Computed values

r2SCAN+D3(BJ) run on monoclinic PtZrHfS3Se3 (space group Cm) finished: mean distance d_avg of the 6 nearest atoms from the Pt site = 2.488 angstrom
MACE-MPA-0 (machine-learned potential) run on FeZn7 (space group Fm-3m) (remark: without LO-TO splitting) finished: ω_max(Γ) = 192 cm⁻¹